{"compound": "regular O atom near the interface of HfO2/SiO2 on Si(001)", "system": "1.0 Å into the amorphous SiO2 from interface 1, the upper (001) face of Si against SiO2, total charge +1, reaction: H in a bond of the channel → H on the interface's O", "method": "HSE06 + transition-state theory with a kT/h prefactor", "remark": "one path at one site in one model; not checked against measurements", "zero-point-corrected log10 of the reverse reaction rate in s⁻¹ at 125 °C": -0.6, "zero-point-corrected log10 of the reverse reaction rate in s⁻¹ at 400 °C": 5.2}